Simulation summary

Formula; Space group; System; Functional; Remark; Result; measured
mercury zinc sulfide (HgZnS₂); Pmc2₁, orthorhombic; substitutional Al on the Zn site (Al_Zn), 1 in 8; r2SCAN; -; "computed width of the largest electronic gap close to E_F 0.965 eV; computed highest occupied to lowest unoccupied eigenvalue gap 0.000 eV"; -
Mo₅RuPtAl intermetallic; Pmm2, orthorhombic; substitutional Pd on the Pt site (Pd_Pt), 1 in 4; SCAN+rVV10; doubtful: it includes the strain energy of another functional's geometry; energy of substitution 1.13 eV; -
LiBrF₄; I4̄, tetragonal; neutral Br interstitial (Brᵢ), 48-atom cell, from the pure elements; PBEsol; -; formation enthalpy 1.55 eV; -
magnesium cadmium oxide (MgCd₄O₅); I4̄, tetragonal; -; PBEsol; -; "Voigt–Reuss–Hill shear modulus 21.06 GPa; Young's modulus (Voigt–Reuss–Hill average) 59.34 GPa; elastic stiffness constant C11 129.2 GPa; elastic stiffness constant C12 92.37 GPa; elastic stiffness constant C13 102.2 GPa"; -
aluminum vanadium oxide (AlVO₄); F4̄3m, cubic; substitutional Ru on the vanadium site (Ru_V), 1 in 4; r2SCAN; -; energy of substitution 7.63 eV; -
SeS; P2₁2₁2₁, orthorhombic; substitutional As on the S site (As_S) (site 2 of 2), 1 in 16; DD-r2SCANH; doubtful; computed width of the largest electronic gap close to E_F 1.274 eV; -
Co₂PtAl₃ intermetallic; P4/mmm, tetragonal; (110) face, 7.9 Å film; PBEsol+DMFT; -; "max. long-lived d moment (PM state) 0.584 μ_B; largest instantaneous d-electron local moment 1.441 μ_B; quasiparticle mass enhancement 1.778"; -
NbPd₅Ag₂ intermetallic; I4/mmm, tetragonal; -; HSEsol; -; average DOS within approximately ±0.4 eV of the Fermi level 0.337 states/eV per atom; -
M-YTaO4; C2/c; Ba substituting for Y, 1 in 4; SOGGA11-X; -; "computed highest occupied to lowest unoccupied eigenvalue gap 3.760 eV; net spin magnetisation per cell 1 μ_B; largest atomic spin magnetic moment 0.460 μ_B"; -
NaK₃H₄S₄; P1, triclinic; -; GW (G0W0 from HSE06); -; computed energy gap 5.94 eV; -
yttrium iridium silicide (Y₂IrSi); Amm2, orthorhombic; (010) face, 4.1 Å film; r2SCAN; -; average DOS within approximately ±0.2 eV of the Fermi level 0.967 states/eV per atom; -
Al₂AsSb; Pmc2₁, orthorhombic; (010) face, 7.2 Å film; optB88-vdW; -; IP 4.76 eV; -
SnAg₂BeTeS₃; P1, triclinic; -; PBEsol; -; atomic volume 22.5 Å³/atom; -
Sc₃Pt₄In intermetallic; R3̄m, rhombohedral; -; HSE06; -; average DOS within approximately ±0.2 eV of the Fermi level 0.378 states/eV per atom; -
cesium gallium hydride (CsGaH₄); Pnma, orthorhombic; (100) face, 4.9 Å film; HISS+SOC; doubtful: the cells may differ in a second way, such as a distortion that only some of them made, so their differences needn't come from the stated change; computed E_g^dir 6.440 eV; -
AgNaN₂O₄; Fdd2, orthorhombic; (010) face, 8.3 Å film; HSE06; -; computed E_g^dir 4.169 eV; -
C15 V₂Ta; -; substitutional In on the Ta site (In_Ta), 1 in 8; r2SCAN+SOC; -; energy of substitution 0.93 eV; -
Heusler Pd₂MgSb; -; (110) face, 11.4 Å film; LDA; -; electron work function 4.50 eV; -
HfTiNi₂ intermetallic; P2₁/m, monoclinic; (010) face, 4.0 Å film; LDA; -; electron work function 4.41 eV; -
GaHgSbTe; R3m, rhombohedral; -; PBEsol; -; atomic volume 31.3 Å³/atom; -
Ta2Te3; P21/m; sheet, 1 layer; LDA; doubtful; average DOS within approximately ±0.2 eV of the Fermi level 0.309 states/eV per atom; -
Ti₂Ni₃Cu₃ intermetallic; R32, rhombohedral; (101̄0) face, 7.8 Å film; PBEsol; -; electron work function 4.45 eV; -
inverse spinel Co₂NiO₄; Imma, orthorhombic; substitutional Zn on the Co site (Zn_Co) (6-fold site), 1 in 8; HSE06; -; "net spin magnetisation per cell 15 μ_B; largest atomic spin magnetic moment 2.560 μ_B"; -
YbPb₃ intermetallic; Pm3̄m, cubic; (111) face, 5.6 Å film; r2SCAN; -; computed energy gap 0.00 eV; bulk YbPb3 (L1_2, Pm-3m): band gap = 0 eV (a metal, no gap)
RuSbP; Pmn21; (110) surface, 10.6 Å film; MGGAC; -; computed energy gap 0.00 eV; -
Y₂AgGa₉ intermetallic; P4/mmm, tetragonal; neutral interstitial H (Hᵢ), 24-atom cell, from the pure elements; MACE-MPA-0 (machine-learned potential); -; formation enthalpy -0.02 eV; -
IrSiTe; P2₁/c, monoclinic; (100) face, 5.8 Å film; PET-OMat-S+D3(BJ) (machine-learned potential); -; surface energy σ 1.25 J/m^2; -
TiCoPtGa intermetallic; -; (100) film, about 10 Å thick, with In for the outermost Ga; HISS; -; electron work function 4.39 eV; -
Al5P2AsSb2; Imm2; neutral As-on-P antisite, 70-atom cell, from the pure elements; MS-PBEl; doubtful: it includes the strain energy of another functional's geometry; formation enthalpy 0.24 eV; -
strontium magnesium nitride (Sr₃MgN); R3̄m, rhombohedral; substitutional P on the N site (P_N), 1 in 7; r2SCAN; -; average DOS within approximately ±0.4 eV of the Fermi level 0.742 states/eV per atom; -
Zr₄TeSe₃; Pmm2, orthorhombic; -; HSE06; -; E_f -1.32 eV atom⁻¹; -
Co₃Pt₃Cu intermetallic; R3m, rhombohedral; -; TM; -; "average DOS within approximately ±0.4 eV of the Fermi level 0.992 states/eV per atom; near-E_F spin polarization -59.39 %; largest atomic spin magnetic moment 1.978 μ_B"; -